{"formula": "C", "sg": "Fd-3m", "case": "Cr on C's site, neutral, 2 unpaired electrons", "xc": "r²SCAN", "on-site force constant of Cr (in any direction) [eV/Å²]": 38.4}
{"formula": "2H-WSe2", "sg": "P63/mmc", "case": "vanadium (V, which isn't a vacancy) on W's site", "xc": "DD-RSH-CAM", "distance from the V atom to its nearest neighbour, Se (charge 0) [Å]": 2.47, "displacement of the V atom from the lattice site (charge 0) [Å]": 0.01, "distance from the V atom to its nearest neighbour, Se (charge -1) [Å]": 2.47, "displacement of the V atom from the lattice site (charge -1) [Å]": 0.00}
{"formula": "gaseous i-Si4H10⁺", "case": "doublet, cation of: isotetrasilane", "xc": "ωB97X-D3(BJ)", "Hirshfeld charge on the central Si atom [e]": 0.22, "Hirshfeld charge on the lone H on the central Si [e]": -0.02, "least positive Hirshfeld charge on one silyl ligand [e]": 0.20, "most positive Hirshfeld charge on one silyl ligand [e]": 0.30, "Hirshfeld spin population on the central Si atom": 0.41, "Hirshfeld spin population on the lone H on the central Si": 0.01}
{"formula": "Ge(100)-(2×1), with one H on each dimer atom", "case": "reaction Ge-H* + SiH3Cl → Ge-SiH3* + HCl, 1.28 nm² cell", "xc": "r2SCAN+rVV10", "remark": "not checked against measurements", "reaction energy (from the separated reactants to the adsorbed products) [eV]": 0.30, "reaction energy (from the separated reactants to the separated products) [eV]": 0.49, "desorption energy of the gaseous product [eV]": 0.19}
{"formula": "a-InGaZnO (In:Ga:Zn = 2:2:1)", "case": "In atom (bonded to 6 O at 2.11 to 2.28 Å), no defects, quench #3", "xc": "HSE06 on r2SCAN geometries", "remark": "such values missed their lab check, which had only other elements; a learned potential made the glass", "quadrupole coupling C_Q of ¹¹⁵In [MHz]": 115}
{"formula": "fragmentation of an isolated GeH₂(OH₂) molecule into GeH₂⁻ and H₂O upon electron attachment", "xc": "PBE0-D3(BJ)//ωB97X-D3(BJ)", "remark": "not checked against measurements", "thermochemical threshold energy at 0 K [eV]": -0.64}
{"formula": "clean TiN(100)", "case": "MoOCl4 adsorbed on a full inhibitor layer of butanal (bound by butanal → C4H7O* + ½ H2; 5.6 per nm²), less one molecule per cell,, 1.78 nm² supercell", "xc": "transition-state theory on optB88-vdW//r2SCAN+rVV10", "remark": "not checked against measurements; its electronic state is in doubt; the adsorbed precursor is ionized, so this holds only at about one per cell; with estimated vibrations", "Arrhenius activation energy of molecular desorption (400 °C) [eV]": 1.52, "log10 of the rate constant of molecular desorption in s⁻¹ (250 °C)": 1.9, "log10 of the rate constant of molecular desorption in s⁻¹ (400 °C)": 5.2, "log10 of the rate constant of molecular desorption in s⁻¹ (550 °C)": 7.2}
{"formula": "bare Ru(0001)", "case": "H2 adsorbed on a full inhibitor layer of butanal (bound by butanal → C4H7O* + ½ H2; 3.8 per nm²), 1.57 nm² cell", "xc": "rev-vdW-DF2//r2SCAN+rVV10", "remark": "r2SCAN+rVV10 missed its lab check on layers' densities and losses; includes a rearrangement of the surface; the adsorbed molecule has a nearly broken bond", "molecular adsorption energy (negative if bound) [eV]": -0.19}
{"formula": "S-adsorbed Ni(111) (θ = 19.2 S/nm², initially adsorbate-free surface)", "case": "reaction H2S(g) → S(surface) + H2(g), 0.62 nm² surface cell", "xc": "RPBE//r2SCAN+rVV10", "remark": "r2SCAN+rVV10 missed its lab check; a rebuilt layer, which a real surface needn't reach; its electronic state is in doubt", "mean reaction energy (from zero up to this coverage) [eV]": -0.56}
{"formula": "gas-phase oxidative addition Rh(EtCp)(CO) + H2 → RhH2(EtCp)(CO)", "xc": "collision theory for hard spheres 5 Å across", "remark": "not checked against measurements; no saddle was found, and the real rate may be far lower; may be far slower at low pressure", "log10 of an upper bound on the rate constant in cm³ molecule⁻¹ s⁻¹ (100 °C, high-pressure limit)": -8.8, "log10 of an upper bound on the rate constant in cm³ molecule⁻¹ s⁻¹ (200 °C, high-pressure limit)": -8.8, "log10 of an upper bound on the rate constant in cm³ molecule⁻¹ s⁻¹ (300 °C, high-pressure limit)": -8.7, "log10 of an upper bound on the rate constant in cm³ molecule⁻¹ s⁻¹ (400 °C, high-pressure limit)": -8.7}
{"formula": "amorphous In₂O₃", "case": "O atom (bonded to 4 In; 3.52 Å from the defect) at an O vacancy (charge +2; the missing O was bonded to 4 In; nearest metals In at 2.1 Å, In at 2.2 Å, In at 2.3 Å, In at 2.7 Å and In at 3.5 Å)", "xc": "HSE06 on r2SCAN geometries", "remark": "such values missed their lab check; a learned potential made the glass; the structure isn't a minimum in HSE06; includes a lasting rearrangement of the glass; the sign means little, as η is near 1", "quadrupole coupling C_Q of ¹⁷O [MHz]": -3.16}
{"formula": "PtCl₂(CO)₂ + H₂ → PtH₂Cl₂(CO)₂ (gas phase, oxidative addition)", "xc": "transition-state theory with Eckart tunneling on r2SCAN-D4//ωB97X-D3(BJ)", "remark": "the same calculation in ωB97M-V missed its lab check on rates; may be far slower at low pressure", "log10 of the rate constant in cm³ molecule⁻¹ s⁻¹ (100 °C, high-pressure limit)": -31.9, "log10 of the rate constant in cm³ molecule⁻¹ s⁻¹ (200 °C, high-pressure limit)": -27.6, "log10 of the rate constant in cm³ molecule⁻¹ s⁻¹ (300 °C, high-pressure limit)": -24.8, "log10 of the rate constant in cm³ molecule⁻¹ s⁻¹ (400 °C, high-pressure limit)": -22.8}
{"formula": "amorphous HfO₂ with 6.7 OH/nm²", "case": "reaction O-H* + HfI4 → O-HfI3* + HI at a full inhibitor layer of bis(dimethylamino)dimethylsilane (bound by SiMe2(NMe2)2 + H* → SiC4H12N* + C2H7N; 1.7 per nm²), at a gas pressure of 10 Pa, in a 1.19 nm² simulation cell", "xc": "transition-state theory on ωB97M-V//r2SCAN+rVV10", "remark": "not checked against measurements; includes a rearrangement of the surface; one patch of a glass that a learned potential made; other bonds change too; with estimated vibrations", "Arrhenius activation energy of desorption of the gaseous product (250 °C) [eV]": 0.33, "log10 of the rate constant of desorption of the gaseous product in s⁻¹ (250 °C)": 12.4}
{"formula": "single W atom adsorbed on clean GaN(101̄0)", "xc": "HSE06+D3(BJ)//r2SCAN+rVV10", "remark": "the same calculation in r2SCAN+rVV10 missed its lab check on metal adatoms; the adatom is metastable, as it's lower once it enters or rearranges the surface; functionals disagree on its spin", "adsorption energy from the free atom (negative if bound) [eV]": -4.079}
{"formula": "a-InGaZnO₄ at a low density of 4.75 g/cm³", "case": "Ga atom (bonded to 4 O; 3.81 Å from the defect) at interstitial H (charge -1; as H on metal; nearest metals Ga at 1.6 Å, In at 2.9 Å, Zn at 2.9 Å, In at 3.1 Å and Zn at 3.1 Å)", "xc": "LAK on r2SCAN geometries", "remark": "such values missed their lab check; a learned potential made the glass; the structure isn't a minimum in HSE06; usually not the lowest form at this charge; includes a lasting rearrangement of the glass", "quadrupole coupling C_Q of ⁷¹Ga [MHz]": -17.3}
{"formula": "protonic defect (H⁺ bound to O) at the 180° domain wall parallel to (112̄0) in wurtzite ZnO", "case": "armchair IDB, q = +1, 1 defect per 116 Å² of wall, rigid planar wall motion", "xc": "r2SCAN+rVV10", "remark": "not checked against measurements; the defect partly reverses its neighbours; uncorrected for its images' field, which can attract the wall", "barrier for the wall to step through the defect (easier direction) [eV]": 0.879, "barrier for the wall to step through the defect (harder direction) [eV]": 0.879, "highest overall climb for the wall to pass the defect (easier direction) [eV]": 1.363, "highest overall climb for the wall to pass the defect (harder direction) [eV]": 1.365}
{"formula": "gaseous W(PF3)3", "case": "name: tris(trifluorophosphine)tungsten", "xc": "ωB97X-D3(BJ)", "Hirshfeld charge on the W atom [e]": 0.22, "Hirshfeld charge on each trifluorophosphine ligand [e]": -0.07}
{"formula": "α-PbO₂-type TiO₂ with 1 Ga and 1 Ta both substituting for Ti per 8 formula units", "case": "most stable configuration found, fully relaxed cell", "xc": "PBEsol", "remark": "the same calculation in r2SCAN+rVV10 missed its lab check; these methods wrongly put other TiO2 phases below rutile; the α-PbO2-type cell's phonons weren't tested", "energy relative to the rutile phase [meV per formula unit]": -27.1}
{"formula": "otherwise chlorine-covered, 2×1-reconstructed (001) surface of silicon", "case": "reaction Br* + H* → HBr(g) (recombinative desorption) at the two atoms of one dimer (Si-Br and Si-H), 2.36 nm² supercell", "xc": "RPBE//r2SCAN+rVV10", "remark": "r2SCAN+rVV10 missed its lab check on barriers; the saddle may be that of another motion", "activation barrier [eV]": 2.35, "reverse barrier (from the adsorbed products) [eV]": 0.10, "overall barrier (largest rise from any state to a later one, desorption included) [eV]": 2.39}
{"formula": "amorphous SiO2 with 4.1 OH per nm²", "case": "etch step (*O)Si(OH)3 + H2O(g) → *OH + Si(OH)4(g) (H2O breaking the last Si-O back bond; once the site has reacted with 1 H2O), at a site where one Si atom starts bonded to O at 1.61, O at 1.62, O at 1.63, O at 1.64 Å, 1.45 nm² cell", "xc": "ωB97M-V//r2SCAN+rVV10 with a CCSD(T) cluster correction", "remark": "r2SCAN+rVV10 missed its lab check on barriers; a higher saddle may lie on the way; one patch of a glass that a learned potential made; one site of one small amorphous model; the surface is metastable, as it has a lower form", "activation barrier (from the adsorbed state) [eV]": 1.74, "transition-state energy (relative to the separated reactants) [eV]": 1.05, "reverse barrier (from the adsorbed products) [eV]": 1.41, "overall barrier (largest rise from any state to a later one, desorption included) [eV]": 1.74}
{"formula": "Cl_Ta defect at a depth of 3.7 Å in N-terminated ε-TaN(101̄1)", "case": "structural relaxation displaces chlorine from the site", "xc": "rev-vdW-DF2", "remark": "this method missed its lab check on pure metals; metastable, as a structure with a displaced host atom lies over 1 eV lower", "substitution energy (Cl taken from gaseous HCl minus ½ H2, Ta returned to solid Ta) [eV]": 7.41}
{"formula": "product-side complex on the gas-phase pathway from Si(OCH₃)₃(CH₂CH₂CH₃) + Si(O)(OSiH₃)₃ to Si(OCH₃)₃(CHCH₂CH₃) + Si(OH)(OSiH₃)₃", "case": "doublet; second reactant: a molecular model of a non-bridging oxygen, which is an Si-O radical; surface modeled: silica", "xc": "PBE0-D3(BJ)//ωB97X-D3(BJ)", "remark": "not checked against measurements", "enthalpy at 298 K relative to the separated reactants [kJ/mol]": -152.7}
{"formula": "TaSn₂", "sg": "#70", "case": "r2SCAN-relaxed structure, a < b < c", "xc": "HSE06 + Boltzmann transport with a constant mean free path", "remark": "the same calculation in r2SCAN missed its lab check", "apparent carrier density from the size of the mean Hall coefficient at 295 K [×10²² cm⁻³]": 10.2, "Hall mobility at 295 K per nm of mean free path [cm²/(V s)]": 0.324}
{"formula": "the aqueous conversion of [CrCl(H2O)4]⁺ (square pyramidal, quintet) to [CrCl(H2O)5]⁺ (octahedral, quintet)", "case": "balanced by liquid water", "xc": "ωB97M-V/SMD//B3LYP-D4 with no outer waters", "remark": "not checked against measurements", "standard Gibbs energy change at 25 °C [kJ/mol]": 1.5}
{"formula": "a-InGaZnO (In:Ga:Zn = 10:1:1)", "case": "O atom (bonded to 4 In; 2.53 Å from the defect) at an O vacancy (charge 0; the missing O was bonded to 4 In; nearest metals In at 2.0 Å, In at 2.0 Å, In at 2.5 Å, In at 3.0 Å and Zn at 3.4 Å)", "xc": "r²SCAN", "remark": "such values missed their lab check; a learned potential made the glass; it may ionize in a larger cell", "quadrupole coupling C_Q of ¹⁷O [MHz]": -1.92, "field-gradient asymmetry η": 0.40}
{"formula": "bare Cu(111)", "case": "reaction Hf(NMe2)4 → Hf(NMe2)3* + NMe2* (Hf(NMe2)4 = tetrakis(dimethylamido)hafnium) at a full inhibitor layer of benzotriazole (bound by benzotriazole → C6H4N3* + ½ H2; 4.7 per nm²), less one molecule per cell,, 1.48 nm² cell, gas at 10 Pa", "xc": "transition-state theory on r2SCAN+rVV10", "remark": "not checked against measurements; from a constrained structure, not a true saddle; the final products' energy is unknown; the inhibitors move aside, over an unknown barrier; with estimated vibrations", "log10 of the net rate per site in s⁻¹, ignoring competing reactions (150 °C)": -33.9, "log10 of the net rate per site in s⁻¹, ignoring competing reactions (250 °C)": -28.5, "log10 of the net rate per site in s⁻¹, ignoring competing reactions (350 °C)": -24.7}
{"formula": "CH₃CHO adsorbed on CsCl-type RuSi(110) with Ru/Si termination", "xc": "rev-vdW-DF2", "remark": "this method missed its lab check on binding energies", "harmonic free energy of adsorption at 10 Pa (200 °C) [eV]": 0.62, "harmonic free energy of adsorption at 10 Pa (300 °C) [eV]": 0.90, "harmonic free energy of adsorption at 10 Pa (400 °C) [eV]": 1.17}
{"formula": "amorphous Si₃N₄ surface with 4.3 NH₂ nm⁻² and 4.3 NH nm⁻²", "case": "(cyclopentadienyl)tris(dimethylamido)hafnium adsorbed on a full inhibitor layer of 2,2,6,6-tetramethyl-3,5-heptanedione (enol) (bound by Hthd + NH2* → C11H19O2* + NH3; 1.7 per nm²), 1.16 nm² supercell", "xc": "transition-state theory on r2SCAN+rVV10", "remark": "not checked against measurements; one patch of a glass that a learned potential made; the slab has a lower form; with estimated vibrations", "log10 of the rate constant of molecular desorption in s⁻¹ (150 °C)": 11.6}
{"formula": "wurtzite-structure ZnO with 4.17% cation-site occupancy by indium and 2.08% charge-compensating metal-site vacancies", "case": "0 GPa, Zn₄₅In₂O₄₈ quasirandom supercell, single configuration", "xc": "r2SCAN+rVV10", "volume per cation site [Å³]": 23.59, "c/a ratio": 1.593, "mean internal parameter u": 0.3837}
{"formula": "V_O in amorphous In-Ga-Zn-O (In:Ga:Zn = 4:2:3 at. ratio)", "case": "average over samples, Fermi energy at the conduction band bottom, with respect to ½O₂", "xc": "HSE06", "remark": "a learned potential made the glass; not checked against measurements", "lowest formation energy plus long-range migration barrier (charge +2) [eV]": 3.30}
{"formula": "gaseous GaCl2(OiPr)⁺", "case": "doublet, cation of: dichloro(isopropoxo)gallium", "xc": "ωB97X-D3(BJ)", "remark": "the ion is at best metastable", "zero-point energy [eV]": 2.693}
{"formula": "unsupported (100) thin film of I41/amd anatase TiO₂ with a thickness of 8 metal-atom layers", "case": "2 by 1 cell, each surface having taken up 4 HCl for every 72 Å²", "xc": "r2SCAN+rVV10", "remark": "not checked against measurements", "change from the bulk in the spacing between cation layers 1 and 2 (counted from the surface, mean of both faces) [%]": 5.7, "change from the bulk in the spacing between cation layers 2 and 3 (counted from the surface, mean of both faces) [%]": -3.7, "change from the bulk in the spacing between cation layers 3 and 4 (counted from the surface, mean of both faces) [%]": 3.0, "change from the bulk in the spacing between cation layers 4 and 5 (counted from the surface, mean of both faces) [%]": -2.2}